Computed values

crystal & symmetry & functional & result \\
\hline
Sn$_{4}$TeS$_{3}$ & Pm & r²SCAN+rVV10 & distance between the nearest tin and sulfur atoms 2.61 angstrom; distance between the nearest tin and tellurium atoms 2.91 angstrom \\
intermetallic CrPtZn$_{2}$ & Fm$\bar{3}$m & r2SCAN & modulus of the Cr atomic spin moment with SO coupling 3.49 μB \\